Computed values

GaCrMoTe4 in R3m, rhombohedral by r2SCAN (remark: the magnetic order is undecided) -> net spin moment 0.4 μB/atom
maricite-type AgMnVO4 by r2SCAN+U -> net spin moment 0.0 μB/atom
Zr8CoNi5Pd3Pb8 in R3m, rhombohedral, (11-20) slab by PBEsol -> E_surf 1.6 J/m²
Zn3CoTaN4 in P-1, triclinic by r2SCAN (remark: the magnetic order is undecided) -> highest magnetic moment on any atom 2.01 Bohr magnetons, μ_0M_s 0.22 T
Sr5C2Te in Cm, monoclinic by r2SCAN -> mass density 3.20 g/cc, formation energy with respect to competing phases 61 meV per atom, cohesive energy per atom 3.83 eV per atom, N(EF) 0.30 per eV per atom
Pd2HgPb in Fm-3m, cubic, (110) slab by r2SCAN+rVV10 -> E_surf 0.9 J/m²
Ga2SbAs3 in Cmc2_1, orthorhombic by r2SCAN+rVV10 -> net spin moment 0.0 μB/atom
Pd9Te in P4/nmm, tetragonal by r2SCAN -> frequency of the lowest Γ-point optical mode 34 cm-1, highest Γ-point phonon frequency without LO–TO splitting 208 cm-1
CuAu3Te4 in P-43m, cubic by r2SCAN+rVV10 -> formation energy per atom 0.0 eV per atom
CuAuCdO in P4/nmm by r2SCAN -> formation energy per atom -0.6 eV per atom
CaAg2S2 in I4_1/amd, tetragonal, (100) slab by r2SCAN (remark: may be polar) -> E_surf 0.6 J/m²
Ga3CrTe6 in P21/m by HSE06+D3 -> theoretical smallest valence-to-conduction band separation at the same k-point 0.20 eV, mass density 5.94 g/cc